- molybdenum tantalum sulfide (MoTaS4) (space group P-6m2), neutral Cu at an interstitial site (Cu(i)), supercell size: 24 atoms, reference: pure elements: rev-vdW-DF2 formation enthalpy -0.14 eV